DFT results

- AgScP$_{2}$Se$_{6}$, Bi-for-Se substitution in a sheet, 1 in 18: DFT-HSE06 computed maximum gap around the Fermi energy 1.485 eV, computed highest occupied to lowest unoccupied eigenvalue gap 0.000 eV
- Ca$_{3}$SrGe$_{2}$ (Pmc2$_{1}$, no. 26), (110) surface, 12.8 Å film: DFT-PBEsol computed smallest direct gap 0.214 eV
- SnGeIn$_{4}$Te$_{8}$ (C2/m, no. 12), 2D sheet, 2 layers: HISS (remark: doubtful: this k-mesh is coarse for a metal) ionisation energy 5.4 eV
- BaIrO$_{3}$ (barium iridium trioxide) (C2/c, no. 15), As-for-O substitution (site 5 of 5), 1 in 18: DFT-r2SCAN N(E) within ~0.4 eV of E$_{F}$ 0.592 states/eV per atom
- CaHF (calcium fluoride hydride) (F$\bar{4}$3m, no. 216): DFT-PBEsol E$_{onset}$ (α = 10 μm⁻¹) 4.940 eV, optical reflectivity at a wavelength of 589 nm 7.833 %, index of refraction at 589 nm 1.777, k at 589 nm 0.000, index of refraction at 193 nm 2.123, k at 193 nm 0.480
- InPdTi (P6$_{3}$/mmc, no. 194), (10$\bar{1}$0) surface, 12.0 Å film: DFT-HSE06 N(E) within ~0.2 eV of E$_{F}$ 0.644 states/eV per atom
- PdCuO2 (R-3m): PBEsol+DMFT long-time d-shell moment in the paramagnet (maximum over sites) 0.625 μ_B, largest instantaneous d-electron local moment 1.081 μ_B, QP mass enhancement 2.160
- TiGeTe$_{4}$, neutral Te-on-Ti antisite in a sheet, 36-atom cell: DFT-PBEsol (remark: doubtful) ionisation energy 4.3 eV
- monoclinic scandium oxide fluoride (P2$_{1}$/c, no. 14), (010) surface, 7.7 Å film: HSE03 CBM depth below vacuum 1.2 eV
- η-carbide-type Cu$_{3}$Ti$_{3}$O, Ag-for-Ti substitution, 1 in 12: DFT-r2SCAN N(E) within ~0.4 eV of E$_{F}$ 0.791 states/eV per atom
- gamma′-tetracobalt nitride, Cu-for-Co substitution (12-fold site), 1 in 32: DFT-PBEsol N(E) within ~0.4 eV of E$_{F}$ 1.130 states/eV per atom, spin polarisation of the electronic states near the Fermi level -66.68 %, total spin magnetic moment of the cell 47.16 μ_B, largest atomic spin magnetic moment 1.961 μ_B
- SnPtCa (P31m, no. 157), neutral vacant Pt site (next to 6 Ca and 3 Sn), 27-atom cell: DFT-r2SCAN average outward displacement of the defect's nearest neighbors 0.021 Å, maximum change in position of a host atom 0.058 Å